cubic Laves phase Al2Lu (Fd-3m), (110) top surface, current along [1-10], single crystal with fully diffuse surfaces by r2SCAN + a Boltzmann size-effect model (remark: not checked against measurements; its bulk resistivity comes from a calculation that missed its lab check) → film resistivity ρ at t = 5 nm, T = 295 K 36.5 uOhm cm, film resistivity ρ at t = 10 nm, T = 295 K 28.4 uOhm cm, film resistivity ρ at t = 20 nm, T = 295 K 24.3 uOhm cm
In3Ni2 (P-3m1), orientation-averaged, single crystal, diffuse surface scattering (p = 0) by PBEsol + a Boltzmann size-effect model (remark: not checked against measurements; its bulk resistivity comes from a calculation that missed its lab check) → film resistivity ρ at t = 5 nm, T = 295 K 20.8 uOhm cm, film resistivity ρ at t = 10 nm, T = 295 K 14.5 uOhm cm, film resistivity ρ at t = 20 nm, T = 295 K 11.0 uOhm cm, film resistivity ρ at t = 50 nm, T = 295 K 8.76 uOhm cm